Calculated properties

Calculations on V_Te× (next to 2 Ti and 1 Zr) in a sheet of ordered Zr₀.₂₅Ti₀.₇₅Te₂ (36-atom supercell, referenced to the pure elements) with mBEEF (remark: doubtful: it includes the strain energy of another functional's geometry) yield an E_f of 1.71 eV.